## ZnAcAsO [#129]
HSEsol results
calculated energy gap: 1.09 eV